Computed values

formula; symmetry; case; method; remark; result
NH3-assisted aqueous H2O2 oxidation of Si-H in the Si(SiH3)2(OH)-H model cluster of silicon; -; 3 further explicit waters, etchant at 1 mol/L, its parts already together, multistep oxidation; ωB97M-V/SMD//B3LYP-D4; this method missed its lab check; "gas-phase electronic part of the Gibbs energy barrier at 25 °C 86.9 kJ/mol; continuum solvation part of the Gibbs energy barrier at 25 °C -48.2 kJ/mol; zero-point part of the Gibbs energy barrier at 25 °C 5.0 kJ/mol; thermal enthalpy part of the Gibbs energy barrier at 25 °C -1.2 kJ/mol; entropic (-TΔS) part of the Gibbs energy barrier at 25 °C 57.4 kJ/mol"
m-HfO2; -; Sc dopant on a Hf site next to a Nb dopant on a Hf site, charge -1, spin 1/2, about C1 symmetry, nucleus: Hf with 7 O at 2.05 to 2.25 Å, 3.4 Å from the atom with the most spin; DD-PBE0 on HSE06 geometries; "hardly checked against measurements for such a metal; the isotropic part lacks core polarization"; "isotropic ¹⁷⁷Hf hyperfine coupling a 5.63 MHz; axial ¹⁷⁷Hf hyperfine coupling b (A∥ = a + 2b) 0.53 MHz"
wurtzite ZnO; P6_3mc; Zn vacancy next to a F dopant on an O site, net spin 1 μB at charge 0 and 0 μB at charge -1; DD-r²SCAN; "the carrier changes its orbital on the way; from an extrapolated curve; such barriers missed their lab check, and real ones can be far lower"; classical capture barrier from the configuration-coordinate curves (hole capture at charge -1) 0.09 eV
Ti; P6_3/mmc; Os substitutional; PBEsol on r²SCAN geometries; not checked against measurements; solution energy (against bulk Os) -0.34 eV
a-Si3N4 surface model with 4.3 NH2 sites and 4.3 NH sites per nm²; -; "etch step (*N)SiF3 + HF(g) + HF(g) → *NH + HF(g) + SiF4(g) (HF breaking the last Si-N back bond, with a second HF as the proton's relay; once the site has reacted with 2 HF; the site also has a dative bond to *NH2), at the Si that starts bonded to F at 1.61, F at 1.61, F at 1.63, N at 1.73 and N at 2.15 Å, whose 1.73 Å bond breaks, 1.16 nm² cell"; rev-vdW-DF2//r²SCAN+rVV10; "r2SCAN+rVV10 missed its lab check on barriers; a barrierless path may exist; a higher saddle may lie on the way; its edge-sharing tetrahedra may be unusually reactive; one patch of a glass that a learned potential made; one site of one small amorphous model; the relay never takes the proton; the saddle covers only part of the step; the surface is metastable, as it has a lower form"; "activation barrier (from the adsorbed state) 1.39 eV; transition-state energy (relative to the separated reactants) -0.02 eV; reverse barrier (from an intermediate) 1.58 eV"
Mo; Im-3m; (100) cleavage through a layer of substitutional In on Mo sites, 2.52 In per nm² or 1 per 4 primitive cells of the plane, neutral cell, cut between atomic planes 1.58 Å apart; r²SCAN; "not checked against measurements; r2SCAN probably overstates the clean faces' magnetism"; relaxed work of separation (both faces together) 5.62 J/m²
(101)-oriented alpha-cristobalite SiO2 with 4.9 Q3 Si-OH surface sites per nm²; -; band of the bend of OH bonded to Hf and Si (one mode per cell) at the reacting site after the step Hf-O-H* + Ti(OMe)4 → Hf-O-Ti(OMe)3* + MeOH (earlier: HfCl4 binds at O-H and loses Cl as HCl, then H2O replaces the grafted group's Cl with OH, releasing HCl (three times)), 1.6 nm² cell; rev-vdW-DF2; "not checked against measurements; the product may have lower forms"; infrared intensity (per cell, field normal to the surface) 0.5 km/mol
MgZnO2 (Pmc21) with Zr replacing 6.25% of the Mg atoms, i.e. 1.3×10²¹ Zr atoms per cm³; -; ordered alloy, periodic array of neutral dopants, at the undoped r2SCAN lattice, no spin-orbit coupling; HSE06 on r²SCAN geometries; this method missed its lab check; theoretical change in the band gap on doping (between the host-like band edges) -0.279 eV